ordered Na0.5Li0.5BF4 in Pmma was studied in r²SCAN, of the electrons alone, at long wavelengths, where its n equals 1.321 and its n_max − n_min equals 0.002. ordered K0.5Li2.5Sb in R-3m was studied in r²SCAN, of the electrons alone, at long wavelengths, where its n equals 2.705 and its n_max − n_min equals 0.055. Lu3Rb5F14 in P4/mnc was studied in r²SCAN, of the electrons alone, at long wavelengths, where its n equals 1.426 and its n_max − n_min equals 0.003. Within r²SCAN, of the electrons alone, at long wavelengths, Ti2ZrS6 in P-31m is found to have a n of 3.357 and a n_max − n_min of 1.391. Within r²SCAN, of the electrons alone, FeAsTe in P21/c is found to have a n of 4.621 and a n_max − n_min of 0.340. Within r²SCAN, of the electrons alone, at long wavelengths, HgBaO2 in R-3m is found to have a n of 1.850 and a n_max − n_min of 0.270. Within r²SCAN, of the electrons alone, at long wavelengths, ordered Na0.5Li1.5SO4 in P21 is found to have a n of 1.457 and a n_max − n_min of 0.008. Within r²SCAN, of the electrons alone, at long wavelengths, GaMgCa2N3 in Cm is found to have a n of 2.380 and a n_max − n_min of 0.216. Within r²SCAN, of the electrons alone, at long wavelengths, PbLi2SiO4 in Pmn21 is found to have a n of 1.954 and a n_max − n_min of 0.025. PbBOF3 in P21 was studied in r²SCAN, of the electrons alone, at long wavelengths, where its n equals 1.767 and its n_max − n_min equals 0.029. Within r²SCAN, of the electrons alone, at long wavelengths, CuAlS2O8 in C2/m is found to have a n of 1.610 and a n_max − n_min of 0.046. Within r²SCAN, of the electrons alone, at long wavelengths, calcium iodate in P21 is found to have a n of 1.804 and a n_max − n_min of 0.169. In experiments on Ca(IO3)2 (lautarite, P21/c), the refractive index is 1.84 (at 589 nm). Within r²SCAN, of the electrons alone, ordered Rb0.5Na0.5ScO2 in P2/m is found to have a n of 1.913 and a n_max − n_min of 0.162. zircon-type scandium vanadate in I41/amd was studied in r²SCAN, of the electrons alone, at long wavelengths, where its n equals 2.159 and its n_max − n_min equals 0.187. wurtzite lithium bromide was studied in r²SCAN, of the electrons alone, at long wavelengths, where its n equals 1.628 and its n_max − n_min equals 0.009. Experiment gives LiBr (Fm-3m) a refractive index of 1.752 (extrapolated to infinite wavelength). Within r²SCAN, of the electrons alone, at long wavelengths, ScBaKF6 in P3 is found to have a n of 1.530 and a n_max − n_min of 0.025. Within PBEsol, of the electrons alone, at long wavelengths, NaAsS2 in C2/c is found to have a n of 2.764 and a n_max − n_min of 0.980. Within r²SCAN, of the electrons alone, at long wavelengths, LaCsF4 in P4/mmm is found to have a n of 1.530 and a n_max − n_min of 0.016. Within r²SCAN, of the electrons alone, at long wavelengths, VTaO5 in Cmcm is found to have a n of 2.057 and a n_max − n_min of 0.137. Within r²SCAN, of the electrons alone, at long wavelengths, Ca2SnO4 in Pbam is found to have a n of 1.914 and a n_max − n_min of 0.057. aluminum niobate in P2/c was studied in r²SCAN, of the electrons alone, at long wavelengths, where its n equals 2.153 and its n_max − n_min equals 0.189. K3Y2V3O12 in Ia-3d was studied in r²SCAN, of the electrons alone, at long wavelengths, where its n equals 1.853 and its n_max − n_min equals 0.000. Sr2MgWO6 in I4/m was studied in r²SCAN, of the electrons alone, at long wavelengths, where its n equals 2.012 and its n_max − n_min equals 0.011. BiSb3O6 in P-1 was studied in r²SCAN, of the electrons alone, at long wavelengths, where its n equals 2.280 and its n_max − n_min equals 0.190.